Relaxed structures from a DFT study of Ti on Hf's site next to a vacancy of O in HfO2 (P21/c)

They can include metastable forms and reference structures, such as a clean host or a free molecule. Learned potentials proposed many of the starting structures, and made any amorphous part.

A periodic cell (Hf47O95Ti, charge +2), relaxed in HSE06:
143
Lattice="-4.2489 10.3633 -5.2169 4.2489 10.3633 5.2169 11.0918 -5.1816 -5.2374" pbc="T T T"
Ti 7.491 5.576 -9.001
O 6.172 6.523 -8.028
O 6.674 3.899 -7.749
O 6.639 9.021 -7.734
O 8.463 5.935 -7.272
O 3.394 6.062 -7.06
O 8.486 0.875 -7.032
O 8.492 11.234 -7.047
Hf 5.077 4.937 -6.75
Hf 5.094 10.164 -6.752
Hf 7.329 7.539 -6.352
Hf 7.312 2.4 -6.33
Hf 2.242 7.568 -6.346
O 9.01 -1.704 -6.056
O 9.031 3.497 -6.091
O 9.038 8.609 -6.06
O 3.894 3.472 -6.015
O 3.929 8.651 -6.036
O -1.259 8.783 -5.84
O 10.844 1.264 -5.359
O 5.761 6.437 -5.383
O 10.797 -3.876 -5.331
O 5.74 1.262 -5.344
O 0.636 6.436 -5.347
O 10.865 6.457 -5.316
O 0.61 11.611 -5.317
O 5.747 11.621 -5.341
O 10.903 11.666 -5.343
O 6.212 3.914 -5.117
O 1.151 9.082 -5.132
O 6.245 9.083 -5.128
O 8.109 6.817 -4.532
O 8.05 1.743 -4.445
O 2.948 6.868 -4.447
O -2.237 11.867 -4.419
O 2.927 12.069 -4.416
O 8.07 12.079 -4.433
Hf 9.719 -2.319 -4.173
Hf 9.767 2.803 -4.153
Hf -0.336 7.824 -4.231
Hf 4.658 2.782 -4.143
Hf 4.657 7.981 -4.145
Hf 9.761 8.004 -4.14
Hf -0.487 13.15 -4.115
Hf 4.652 13.171 -4.143
Hf 9.782 13.196 -4.129
Hf 6.867 0.233 -3.714
Hf 11.979 0.205 -3.709
Hf 1.814 5.351 -3.685
Hf 6.875 5.388 -3.716
Hf 12.004 5.401 -3.683
Hf 1.743 10.586 -3.712
Hf 6.872 10.583 -3.713
Hf 11.989 10.597 -3.692
Hf 6.873 15.764 -3.718
O 8.584 -0.831 -3.429
O 3.476 4.256 -3.373
O 8.595 4.3 -3.427
O 3.417 9.446 -3.402
O 8.568 9.464 -3.417
O 3.455 14.665 -3.396
O 8.584 14.671 -3.423
O 5.3 1.328 -2.723
O 10.43 1.341 -2.74
O 0.254 6.485 -2.723
O 5.305 6.499 -2.746
O 10.424 6.533 -2.734
O 0.141 11.693 -2.703
O 5.285 11.686 -2.733
O 10.423 11.722 -2.73
O 5.314 16.875 -2.729
O 0.301 9.07 -2.625
O 5.786 -1.328 -2.517
O 0.674 3.821 -2.501
O 5.795 3.843 -2.492
O 10.909 3.853 -2.512
O 5.76 9.028 -2.511
O 10.9 9.057 -2.516
O 0.666 14.209 -2.494
O 5.783 14.204 -2.518
O 7.638 6.09 -1.862
O 2.524 0.908 -1.847
O 7.62 0.887 -1.82
O 2.52 6.044 -1.799
O 12.728 6.056 -1.811
O 2.448 11.206 -1.811
O 7.618 11.248 -1.842
O 2.524 16.485 -1.781
Hf 4.225 15.314 -1.555
Hf 4.224 -0.206 -1.529
Hf 4.223 4.942 -1.503
Hf -0.892 4.967 -1.532
Hf 9.332 4.967 -1.542
Hf 4.201 10.141 -1.531
Hf 9.326 10.157 -1.532
Hf -0.886 15.341 -1.52
Hf -0.895 10.252 -1.401
Hf 1.312 2.353 -1.096
Hf 6.443 2.376 -1.087
Hf 11.574 2.382 -1.093
Hf 1.315 7.537 -1.074
Hf 6.439 7.554 -1.1
Hf 11.532 7.568 -1.105
Hf 6.433 12.725 -1.1
Hf 1.342 12.762 -1.079
Hf 1.338 17.964 -1.057
O 3.007 3.438 -0.75
O 8.139 3.485 -0.793
O 13.317 3.451 -0.811
O 2.993 8.655 -0.804
O 8.131 8.677 -0.788
O 3.047 13.827 -0.812
O 4.874 6.432 -0.12
O 9.978 6.438 -0.131
O 4.86 11.621 -0.119
O 0.237 3.929 0.109
O 5.321 3.91 0.135
O 10.471 3.921 0.094
O 0.252 9.123 0.106
O 5.321 9.099 0.111
O 10.457 9.111 0.095
O 0.226 14.312 0.12
O 5.358 14.293 0.098
O 0.269 19.623 0.205
O 2.063 6.881 0.774
O 7.191 6.874 0.773
O 12.279 6.924 0.783
O 7.198 12.041 0.766
O 2.069 12.102 0.812
O 2.064 17.389 0.9
Hf 3.779 7.982 1.086
Hf 8.897 7.983 1.073
Hf 3.795 13.171 1.082
Hf 5.998 5.407 1.523
Hf 6.008 10.572 1.52
O 2.579 4.259 1.829
O 2.615 9.486 1.822
O 2.634 14.718 1.777
O 7.68 9.425 1.865
O 4.436 6.509 2.494
O 4.437 11.684 2.503
O 4.917 9.024 2.756
Hf 3.35 10.16 3.703

A periodic cell (Hf47O95Ti, charge +1, net moment 1 μB), relaxed in HSE06:
143
Lattice="-4.2489 10.3633 -5.2169 4.2489 10.3633 5.2169 11.0918 -5.1816 -5.2374" pbc="T T T"
Ti 7.556 5.529 -8.994
O 6.144 6.531 -7.954
O 6.655 3.859 -7.744
O 6.656 9.029 -7.732
O 8.495 5.993 -7.174
O 8.487 11.237 -7.05
O 8.482 0.863 -7.032
O 3.378 6.046 -7.049
Hf 5.101 4.956 -6.763
Hf 5.097 10.153 -6.758
Hf 7.321 7.526 -6.351
Hf 7.309 2.393 -6.34
Hf 2.24 7.561 -6.343
O 9.036 3.482 -6.1
O 9.012 -1.714 -6.048
O 3.903 3.469 -6.021
O 3.926 8.642 -6.037
O 9.034 8.623 -6.05
O -1.262 8.775 -5.852
O 10.801 -3.882 -5.378
O 10.843 1.26 -5.362
O 5.743 1.259 -5.347
O 0.628 6.436 -5.344
O 5.75 6.433 -5.345
O 10.864 6.455 -5.315
O 0.617 11.609 -5.326
O 5.738 11.621 -5.346
O 10.891 11.638 -5.343
O 6.222 3.917 -5.12
O 1.145 9.082 -5.135
O 6.229 9.093 -5.123
O 8.089 6.844 -4.494
O 8.051 1.738 -4.443
O 2.938 6.876 -4.439
O -2.195 11.963 -4.415
O 2.927 12.07 -4.419
O 8.061 12.072 -4.439
Hf 9.755 -2.367 -4.155
Hf 4.663 2.787 -4.152
Hf 9.766 2.803 -4.159
Hf -0.348 7.829 -4.23
Hf 4.656 7.98 -4.143
Hf 9.756 8.002 -4.139
Hf -0.501 13.151 -4.124
Hf 4.65 13.169 -4.147
Hf 9.781 13.193 -4.137
Hf 6.881 0.222 -3.715
Hf 11.978 0.205 -3.712
Hf 1.809 5.351 -3.682
Hf 6.871 5.392 -3.712
Hf 12.004 5.399 -3.685
Hf 1.741 10.586 -3.714
Hf 6.87 10.582 -3.717
Hf 11.987 10.586 -3.696
Hf 6.875 15.758 -3.715
O 8.594 -0.856 -3.43
O 3.483 4.268 -3.385
O 8.596 4.306 -3.436
O 3.42 9.452 -3.406
O 8.57 9.469 -3.415
O 3.455 14.666 -3.402
O 8.581 14.669 -3.427
O 5.307 1.325 -2.73
O 10.423 1.34 -2.746
O 0.246 6.484 -2.725
O 5.303 6.504 -2.732
O 10.42 6.528 -2.733
O 0.156 11.693 -2.706
O 5.288 11.686 -2.739
O 10.419 11.701 -2.737
O 5.309 16.874 -2.729
O 0.319 9.062 -2.628
O 5.789 -1.335 -2.518
O 0.675 3.821 -2.499
O 5.796 3.841 -2.498
O 10.902 3.85 -2.517
O 5.761 9.026 -2.511
O 10.9 9.047 -2.514
O 0.669 14.213 -2.488
O 5.778 14.201 -2.519
O 2.527 0.898 -1.847
O 7.62 0.877 -1.821
O 2.517 6.047 -1.799
O 7.63 6.077 -1.846
O 12.724 6.05 -1.814
O 2.455 11.208 -1.814
O 7.616 11.242 -1.839
O 2.518 16.476 -1.779
Hf 4.217 15.316 -1.555
Hf 4.226 -0.209 -1.533
Hf 4.227 4.946 -1.505
Hf -0.895 4.952 -1.525
Hf 9.333 4.967 -1.544
Hf 4.203 10.143 -1.535
Hf 9.329 10.154 -1.534
Hf -0.892 15.335 -1.518
Hf -0.903 10.255 -1.412
Hf 1.321 2.342 -1.082
Hf 6.441 2.374 -1.092
Hf 11.566 2.379 -1.098
Hf 1.308 7.54 -1.081
Hf 6.437 7.552 -1.096
Hf 11.543 7.563 -1.099
Hf 6.444 12.731 -1.102
Hf 1.339 12.76 -1.08
Hf 1.313 17.97 -1.053
O 3.021 3.453 -0.772
O 8.144 3.475 -0.803
O 13.284 3.458 -0.818
O 2.994 8.655 -0.813
O 8.133 8.669 -0.793
O 3.049 13.821 -0.814
O 4.87 6.435 -0.114
O 9.978 6.436 -0.129
O 4.868 11.622 -0.128
O 0.239 3.928 0.113
O 5.336 3.916 0.125
O 10.465 3.922 0.093
O 0.251 9.121 0.105
O 5.323 9.1 0.103
O 10.458 9.109 0.096
O 0.234 14.297 0.123
O 5.358 14.294 0.098
O 0.233 19.536 0.147
O 2.057 6.891 0.771
O 7.186 6.878 0.779
O 12.281 6.915 0.788
O 7.2 12.049 0.768
O 2.073 12.095 0.808
O 2.06 17.375 0.896
Hf 3.776 7.984 1.082
Hf 8.898 7.98 1.072
Hf 3.8 13.165 1.083
Hf 5.992 5.406 1.529
Hf 6.008 10.573 1.514
O 2.596 4.29 1.819
O 2.613 9.485 1.814
O 2.632 14.705 1.78
O 7.689 9.43 1.855
O 4.433 6.519 2.498
O 4.446 11.679 2.484
O 4.922 9.026 2.734
Hf 3.357 10.153 3.708

A periodic cell (Hf47O95Ti, charge -1, net moment 1 μB), relaxed in HSE06:
143
Lattice="-4.2489 10.3633 -5.2169 4.2489 10.3633 5.2169 11.0918 -5.1816 -5.2374" pbc="T T T"
Ti 7.81 5.368 -8.879
O 6.14 6.521 -7.919
O 6.628 3.822 -7.719
O 6.665 9.029 -7.734
O 8.46 5.992 -7.082
O 8.471 0.853 -7.035
O 3.357 6.053 -7.035
O 8.482 11.234 -7.042
Hf 5.108 4.977 -6.779
Hf 5.088 10.136 -6.763
Hf 7.301 7.523 -6.353
Hf 7.305 2.378 -6.34
Hf 2.184 7.549 -6.302
O 9.037 3.445 -6.055
O 9.029 8.618 -6.062
O 9.017 -1.72 -6.039
O 3.908 3.466 -6.031
O 3.901 8.648 -6.023
O -1.232 8.69 -5.956
O 10.814 -3.888 -5.386
O 5.743 1.256 -5.354
O 10.848 1.252 -5.35
O 10.854 6.445 -5.355
O 10.858 11.62 -5.351
O 0.628 6.429 -5.337
O 5.736 6.435 -5.33
O 0.636 11.624 -5.348
O 5.741 11.619 -5.347
O 6.225 3.925 -5.117
O 1.094 9.107 -5.095
O 6.222 9.1 -5.127
O 8.058 6.876 -4.46
O 8.05 1.722 -4.431
O 2.936 6.898 -4.419
O -2.164 12.041 -4.449
O 2.937 12.079 -4.428
O 8.061 12.084 -4.432
Hf 4.653 2.81 -4.153
Hf 9.762 7.976 -4.162
Hf 9.8 -2.424 -4.145
Hf 9.769 2.804 -4.15
Hf -0.502 8.035 -4.095
Hf 4.654 7.989 -4.146
Hf -0.499 13.15 -4.147
Hf 4.649 13.174 -4.142
Hf 9.797 13.209 -4.143
Hf 6.889 0.212 -3.709
Hf 11.981 0.21 -3.715
Hf 1.748 5.4 -3.698
Hf 6.869 5.396 -3.71
Hf 11.991 5.392 -3.714
Hf 1.749 10.588 -3.705
Hf 6.881 10.584 -3.72
Hf 11.982 10.579 -3.711
Hf 6.87 15.765 -3.702
O 8.598 -0.885 -3.425
O 3.47 4.305 -3.417
O 8.589 4.305 -3.428
O 3.462 9.486 -3.415
O 8.586 9.479 -3.433
O 3.465 14.673 -3.414
O 8.571 14.67 -3.425
O 5.312 1.333 -2.739
O 10.422 1.334 -2.74
O 0.187 6.522 -2.723
O 5.305 6.516 -2.728
O 10.416 6.512 -2.744
O 0.198 11.706 -2.728
O 5.307 11.697 -2.74
O 10.417 11.686 -2.748
O 5.295 16.881 -2.733
O 5.78 -1.335 -2.496
O 0.664 3.842 -2.499
O 5.784 3.849 -2.507
O 10.898 3.846 -2.508
O 0.615 9.028 -2.508
O 5.782 9.028 -2.511
O 10.897 9.024 -2.514
O 0.671 14.218 -2.492
O 5.775 14.212 -2.505
O 2.518 0.884 -1.843
O 7.623 0.873 -1.821
O 12.722 6.049 -1.826
O 2.498 6.057 -1.812
O 7.622 6.063 -1.83
O 2.499 11.234 -1.815
O 7.618 11.233 -1.831
O 2.5 16.438 -1.799
Hf 4.216 -0.211 -1.522
Hf -0.897 4.954 -1.52
Hf 4.211 4.961 -1.528
Hf 9.336 4.967 -1.541
Hf -0.924 10.147 -1.539
Hf 4.217 10.146 -1.537
Hf 9.336 10.147 -1.543
Hf -0.895 15.326 -1.523
Hf 4.21 15.335 -1.525
Hf 1.319 2.346 -1.067
Hf 6.44 2.378 -1.1
Hf 11.565 2.376 -1.092
Hf 1.313 7.557 -1.085
Hf 6.436 7.554 -1.095
Hf 11.561 7.556 -1.1
Hf 1.32 12.738 -1.091
Hf 6.447 12.742 -1.101
Hf 1.308 17.949 -1.067
O 3.034 3.468 -0.806
O 8.153 3.47 -0.812
O 13.268 3.476 -0.813
O 3.033 8.648 -0.809
O 8.148 8.653 -0.809
O 3.039 13.827 -0.805
O 4.869 6.438 -0.119
O 9.982 6.439 -0.13
O 4.876 11.62 -0.129
O 0.243 3.929 0.115
O 5.349 3.924 0.106
O 10.462 3.926 0.101
O 0.251 9.096 0.122
O 5.347 9.104 0.101
O 10.461 9.106 0.102
O 0.234 14.291 0.115
O 5.353 14.281 0.108
O 0.248 19.482 0.107
O 2.068 6.898 0.796
O 7.182 6.891 0.786
O 12.29 6.902 0.788
O 2.072 12.079 0.798
O 7.195 12.067 0.775
O 2.051 17.306 0.843
Hf 3.779 7.992 1.084
Hf 8.898 7.987 1.075
Hf 3.79 13.168 1.082
Hf 5.995 5.396 1.524
Hf 6.008 10.579 1.511
O 2.61 4.311 1.804
O 2.613 9.49 1.811
O 7.711 9.466 1.82
O 2.612 14.678 1.796
O 4.433 6.522 2.494
O 4.447 11.687 2.478
O 4.926 9.032 2.716
Hf 3.371 10.161 3.72

A periodic cell (Hf47O95Ti, charge -1, net moment 1 μB), relaxed in HSE06:
143
Lattice="-4.2489 10.3633 -5.2169 4.2489 10.3633 5.2169 11.0918 -5.1816 -5.2374" pbc="T T T"
Hf 7.733 5.429 -8.9
O 6.163 6.541 -7.952
O 6.646 3.85 -7.728
O 8.478 0.872 -7.051
O 3.356 6.049 -7.032
O 8.451 6.042 -7.03
O 8.476 11.24 -7.049
Hf 5.127 10.101 -6.752
Hf 5.103 5.002 -6.749
Hf 7.3 2.377 -6.323
Hf 2.188 7.555 -6.308
Ti 7.311 7.552 -6.295
O 9.019 -1.712 -6.035
O 9.025 3.449 -6.038
O 3.914 3.475 -6.031
O -1.212 8.645 -6.024
O 3.891 8.647 -6.028
O 8.985 8.67 -6.035
O 10.857 -3.925 -5.352
O 10.853 1.25 -5.356
O 10.854 6.441 -5.356
O 10.845 11.615 -5.351
O 5.74 1.258 -5.344
O 0.619 6.437 -5.336
O 5.72 6.434 -5.332
O 0.629 11.618 -5.342
O 5.744 11.63 -5.345
O 6.229 9.121 -5.157
O 6.228 3.921 -5.12
O 1.096 9.105 -5.11
O 8.057 1.706 -4.442
O 2.933 6.902 -4.421
O 8.044 6.892 -4.426
O -2.159 12.071 -4.431
O 2.936 12.08 -4.427
O 8.052 12.086 -4.432
Hf 4.681 7.978 -4.178
Hf 9.721 7.984 -4.183
Hf 9.774 -2.384 -4.114
Hf 4.658 2.811 -4.147
Hf 9.767 2.801 -4.148
Hf -0.472 7.993 -4.132
Hf -0.459 13.171 -4.137
Hf 4.653 13.168 -4.147
Hf 9.766 13.182 -4.147
Hf 6.891 0.215 -3.695
Hf 11.984 0.21 -3.714
Hf 1.758 5.405 -3.696
Hf 6.876 5.414 -3.73
Hf 11.981 5.402 -3.715
Hf 1.763 10.571 -3.699
Hf 6.872 10.576 -3.725
Hf 11.975 10.571 -3.718
Hf 6.874 15.764 -3.708
O 8.599 -0.892 -3.411
O 3.47 4.307 -3.416
O 8.59 4.301 -3.428
O -1.646 9.492 -3.41
O 3.481 9.486 -3.423
O 8.587 9.499 -3.421
O 3.471 14.672 -3.417
O 8.592 14.686 -3.43
O 5.304 1.326 -2.737
O 10.42 1.319 -2.74
O 0.189 6.52 -2.726
O 5.305 6.515 -2.729
O 10.42 6.513 -2.743
O 0.195 11.699 -2.728
O 5.308 11.695 -2.738
O 10.418 11.702 -2.74
O 5.298 16.878 -2.733
O 5.78 -1.338 -2.504
O 5.781 3.838 -2.508
O 10.9 3.842 -2.512
O 0.665 3.85 -2.482
O 0.667 9.034 -2.5
O 5.796 9.025 -2.524
O 10.895 9.033 -2.513
O 0.669 14.211 -2.501
O 5.781 14.208 -2.504
O 2.504 0.878 -1.822
O 7.629 0.877 -1.833
O 2.5 6.056 -1.808
O 7.614 6.051 -1.821
O 12.731 6.058 -1.825
O 2.509 11.237 -1.817
O 7.616 11.238 -1.823
O 2.5 16.418 -1.812
Hf 4.217 -0.216 -1.533
Hf -0.907 4.962 -1.516
Hf 4.223 4.965 -1.535
Hf 9.332 4.969 -1.544
Hf 4.224 10.145 -1.545
Hf 9.333 10.148 -1.539
Hf -0.932 10.166 -1.524
Hf -0.918 15.308 -1.516
Hf 4.216 15.33 -1.531
Hf 1.327 2.371 -1.081
Hf 6.451 2.363 -1.105
Hf 11.552 2.371 -1.103
Hf 1.32 7.566 -1.091
Hf 6.439 7.553 -1.102
Hf 11.554 7.563 -1.103
Hf 1.323 12.737 -1.091
Hf 6.451 12.742 -1.098
Hf 1.315 17.92 -1.086
O 3.04 3.468 -0.805
O 8.157 3.466 -0.813
O 13.269 3.467 -0.821
O 3.042 8.649 -0.81
O 8.154 8.646 -0.814
O 3.042 13.827 -0.806
O 4.87 6.44 -0.122
O 9.978 6.442 -0.132
O 4.877 11.622 -0.125
O 5.353 3.928 0.105
O 10.466 3.931 0.099
O 0.234 9.109 0.117
O 5.354 9.108 0.098
O 10.465 9.108 0.102
O 0.239 14.283 0.105
O 5.352 14.29 0.113
O 0.238 19.472 0.117
O 0.239 3.912 0.161
O 2.061 6.919 0.802
O 7.181 6.9 0.789
O 12.277 6.909 0.791
O 2.073 12.08 0.795
O 7.188 12.083 0.789
O 2.064 17.261 0.798
Hf 3.783 7.992 1.08
Hf 8.901 7.988 1.072
Hf 3.786 13.171 1.081
Hf 6.001 5.4 1.518
Hf 6.006 10.582 1.511
O 2.609 4.31 1.801
O 2.612 9.498 1.806
O 7.72 9.489 1.796
O 2.609 14.673 1.803
O 4.44 6.524 2.488
O 4.443 11.7 2.489
O 4.921 9.035 2.717
Hf 3.356 10.15 3.699
